First-principles data

Within PBEsol+D3, monoclinic CsLiPbSe₂ in No. 12 is found to have an effective mass of electrons of 0.45 m0.
A 2D slab of monoclinic RhClI₂ in No. 12 (thickness of 2 layers) was studied in HSE12s, where its effective mass of electrons equals 1.53 m0.
Within r2SCAN, monoclinic NaLi₂Ca₆N₃Se₃ in No. 12 is found to have an effective mass of electrons of 0.41 m0.
orthorhombic IrBiS in No. 29 was studied in HSE06, where its effective mass of electrons equals 0.91 m0.